Simulation summary

With PBEsol on r2SCAN+rVV10 geometries, we obtain for a slab model of the monoclinic Hf0.5Zr0.5O2 (001) surface (P21/c, free-standing, 6 cation layers) (Hf and Zr in alternate planes, 2×1 cell, bare, doped with 1 La for Hf and 1 interstitial H per 53 Å² cell, dopants in the middle layers) (remark: not checked against measurements; its sign can depend on which middle layer the dopants took) a change on doping in the vacuum-level step (face with the higher vacuum level before doping minus face with the lower vacuum level before doping) of -0.22 eV. Calculations on a free-standing (001) film of 6 cation layers cut from polar orthorhombic (Pca21) ZrO2 (polar axis c, 1×2 cell, with 2 × (OH⁻ added on the positive face and H⁺ added on the negative face), doped with 2 La for Zr and 1 O vacancy per 53 Å² cell, dopants in the outermost cation layer at the polarization's negative face) with r2SCAN on r2SCAN+rVV10 geometries (remark: not checked against measurements; sensitive to the arrangement of H) yield a change on doping in the vacuum-level step (polarization's positive face minus polarization's negative face) of 0.46 eV. Calculations on an unsupported (0001) nanosheet of 7 cation layers taken from the wurtzite polymorph of ZnO (P6_3mc) (2×2 cell, with 2 × (OH⁻ added on the positive face and H⁺ added on the negative face), doped with 1 In for Zn and 1 N for O per 36 Å² cell, dopants in the middle layers) with LDA on r2SCAN+rVV10 geometries (remark: not checked against measurements; sensitive to the arrangement of H; its sign can depend on which middle layer the dopants took) yield a change on doping in the vacuum-level step (polarization's positive face minus polarization's negative face) of -0.36 eV. With LDA on r2SCAN+rVV10 geometries, we obtain for an unsupported (001) nanosheet comprising 6 cationic layers of orthorhombic Pca21-Hf0.5Zr0.5O2 (polarization parallel to c, Hf and Zr on alternate planes, 1×2 cell, 2 × (OH⁻ added at the polarization's positive face, H⁺ added at its negative face), 2 Dy substituting Hf and 1 O vacancy per 53 Å² cell, dopants in the outermost cation layer at the polarization's negative face) (remark: not checked against measurements; includes a lasting rearrangement of the host; sensitive to the arrangement of H) a change on doping in the vacuum-level step (polarization's positive face minus polarization's negative face) of -0.77 eV. With r2SCAN on r2SCAN+rVV10 geometries, we obtain for an unsupported (111) nanosheet comprising 6 cationic layers of orthorhombic Pca21-HfO2 (P ∥ c, 1×2 supercell of area 90 Å², 2 OH⁻/H⁺ adsorbate pairs on the +/− polar faces, 2 Al on Hf sites plus 1 V_O, dopants in the first cation layer at the + face) (remark: not checked against measurements; includes a lasting rearrangement of the host; sensitive to the arrangement of H) a change on doping in the vacuum-level step (polarization's positive face minus polarization's negative face) of 0.21 eV. Calculations on a slab model of the monoclinic Hf0.5Zr0.5O2 (-111) surface (P21/c, free-standing, 6 cation layers) (Hf and Zr in alternate planes, with 2 H2O taken up on each face, doped with 1 Sr for Hf and 1 O vacancy per 44 Å² cell, dopants in the outermost cation layer at the face with the higher vacuum level before doping) with r2SCAN on r2SCAN+rVV10 geometries (remark: not checked against measurements; sensitive to the arrangement of H) yield a change on doping in the vacuum-level step (face with the higher vacuum level before doping minus face with the lower vacuum level before doping) of -0.77 eV. Calculations on an unsupported (111) nanosheet comprising 6 cationic layers of orthorhombic Pca21-ZrO2 (P along c, 1 × (+OH⁻ positive face, +H⁺ negative face), 2 Al-for-Zr substitution and 1 V_O per 46 Å² surface cell, dopants in the first cation layer at the P-head face) with LDA on r2SCAN+rVV10 geometries (remark: not checked against measurements; includes a lasting rearrangement of the host; sensitive to the arrangement of H) yield a change on doping in the vacuum-level step (polarization's positive face minus polarization's negative face) of 0.75 eV. With PBEsol on r2SCAN+rVV10 geometries, we obtain for a free-standing (111) film of 6 cation layers cut from polar orthorhombic (Pca21) ZrO2 (polar axis c, with 1 × (OH⁻ added on the positive face and H⁺ added on the negative face), doped with 2 Gd for Zr and 1 O vacancy per 46 Å² cell, dopants in the middle layers) (remark: not checked against measurements; the doped film is only metastable; sensitive to the arrangement of H; its sign can depend on which middle layer the dopants took) a change on doping in the vacuum-level step (polarization's positive face minus polarization's negative face) of 0.52 eV. With r2SCAN+rVV10, we obtain for an unsupported (111) nanosheet comprising 6 cationic layers of orthorhombic Pca21-Hf0.5Zr0.5O2 (polar axis c, Hf and Zr in alternate planes, 1×2 cell, with 2 × (OH⁻ added on the positive face and H⁺ added on the negative face), doped with 1 Si for Hf per 91 Å² cell, dopants in the outermost cation layer at the polarization's negative face) (remark: not checked against measurements; sensitive to the arrangement of H) a change on doping in the vacuum-level step (polarization's positive face minus polarization's negative face) of -0.31 eV. Calculations on a slab model of the monoclinic ZrO2 (-111) surface (P21/c, free-standing, 6 cation layers) (with 2 H2O taken up on each face, doped with 1 Si for Zr per 44 Å² cell, dopants in the outermost cation layer) with LDA on r2SCAN+rVV10 geometries (remark: not checked against measurements; includes a lasting rearrangement of the host; sensitive to the arrangement of H) yield a change on doping in the vacuum-level step (face near the dopants minus far face) of 0.69 eV. Calculations on a slab model of the monoclinic Hf0.5Zr0.5O2 (-111) surface (P21/c, free-standing, 6 cation layers) (Hf and Zr in alternate planes, with 2 H2O taken up on each face, doped with 2 N for O and 1 O vacancy per 44 Å² cell, dopants in the second cation layer at the face with the higher vacuum level before doping) with r2SCAN on r2SCAN+rVV10 geometries (remark: not checked against measurements; sensitive to the arrangement of H) yield a change on doping in the vacuum-level step (face with the higher vacuum level before doping minus face with the lower vacuum level before doping) of 0.21 eV. Calculations on an unsupported (100) nanosheet comprising 6 cationic layers of orthorhombic Pca21-Hf0.5Zr0.5O2 (polar direction c, Hf and Zr on alternate planes, 1×2 cell, adsorbate-free, 2 In on the Hf sublattice with 1 O vacancy per 51 Å² cell, dopants in the innermost layers) with r2SCAN+rVV10 (remark: not checked against measurements; the doped film is only metastable; includes a rearrangement of a face; its sign can depend on which middle layer the dopants took) yield a change on doping in the vacuum-level step (face with the higher vacuum level before doping minus face with the lower vacuum level before doping) of -0.38 eV. With LDA on r2SCAN+rVV10 geometries, we obtain for a free-standing (111) film of 6 cation layers cut from polar orthorhombic (Pca21) ZrO2 (polar axis c, with 1 × (OH⁻ added on the positive face and H⁺ added on the negative face), doped with 1 Ge for Zr per 46 Å² cell, dopants in the middle layers) (remark: not checked against measurements; sensitive to the arrangement of H; its sign can depend on which middle layer the dopants took) a change on doping in the vacuum-level step (polarization's positive face minus polarization's negative face) of 0.30 eV. With LDA on r2SCAN+rVV10 geometries, we obtain for an unsupported (001) nanosheet comprising 6 cationic layers of orthorhombic Pca21-Hf0.5Zr0.5O2 (c polar axis, Hf and Zr ordered in alternate planes, 1×2 lateral cell, 2 pairs of OH⁻ (positive face) and H⁺ (negative face), 2 Ga at Hf sites plus 1 O vacancy per 53 Å² cell, dopants in the surface cation layer of the positive face) (remark: not checked against measurements; sensitive to the arrangement of H) a change on doping in the vacuum-level step (polarization's positive face minus polarization's negative face) of 0.04 eV. Calculations on an unsupported (111) nanosheet comprising 6 cationic layers of orthorhombic Pca21-Hf0.5Zr0.5O2 (polar axis c, Hf and Zr in alternate planes, with 1 × (OH⁻ added on the positive face and H⁺ added on the negative face), doped with 2 Gd for Hf and 1 O vacancy per 45 Å² cell, dopants in the outermost cation layer at the polarization's positive face) with r2SCAN on r2SCAN+rVV10 geometries (remark: not checked against measurements; includes a lasting rearrangement of the host; sensitive to the arrangement of H) yield a change on doping in the vacuum-level step (polarization's positive face minus polarization's negative face) of -0.90 eV. Calculations on an unsupported (001) nanosheet comprising 6 cationic layers of orthorhombic Pca21-ZrO2 (bulk P ∥ c, 1×2 cell, 2 × [OH⁻(ads) on the +P face, H⁺(ads) on the −P face] + 1 Mg_Zr + 1 V_O per 53 Å² cell, central layers doped) with r2SCAN+rVV10 (remark: not checked against measurements; the doped film is only metastable; includes a rearrangement of a face; sensitive to the arrangement of H; its sign can depend on which middle layer the dopants took) yield a change on doping in the vacuum-level step (polarization's positive face minus polarization's negative face) of -1.38 eV. With PBEsol on r2SCAN+rVV10 geometries, we obtain for a free-standing (-111) film of 6 cation layers cut from monoclinic (P21/c) HfO2 (with 2 H2O taken up on each face, doped with 2 La for Hf and 1 O vacancy per 44 Å² cell, dopants in the outermost cation layer) (remark: not checked against measurements; includes a lasting rearrangement of the host; sensitive to the arrangement of H) a change on doping in the vacuum-level step (face near the dopants minus far face) of -0.27 eV. Calculations on an unsupported (001) nanosheet comprising 6 cationic layers of orthorhombic Pca21-Hf0.5Zr0.5O2 (polarization parallel to c, Hf and Zr on alternate planes, 1×2 cell, 2 × (OH⁻ added at the polarization's positive face, H⁺ added at its negative face), 1 Mg substituting Hf and 1 O vacancy per 53 Å² cell, dopants in the outermost cation layer at the polarization's negative face) with r2SCAN on r2SCAN+rVV10 geometries (remark: not checked against measurements; includes a lasting rearrangement of the host; sensitive to the arrangement of H) yield a change on doping in the vacuum-level step (polarization's positive face minus polarization's negative face) of 0.04 eV. With r2SCAN on r2SCAN+rVV10 geometries, we obtain for an unsupported (001) nanosheet comprising 6 cationic layers of orthorhombic Pca21-Hf0.5Zr0.5O2 (polar axis c, Hf and Zr in alternate planes, 1×2 cell, with 2 × (OH⁻ added on the positive face and H⁺ added on the negative face), doped with 1 Ce for Hf per 53 Å² cell, dopants in the outermost cation layer at the polarization's positive face) (remark: not checked against measurements; sensitive to the arrangement of H) a change on doping in the vacuum-level step (polarization's positive face minus polarization's negative face) of 0.05 eV.